{"formula": "Y2Mg3Zn3", "sg": "R3m", "case": "(01-18) surface", "xc": "r2SCAN", "surface formation energy [J/m^2]": 1.1}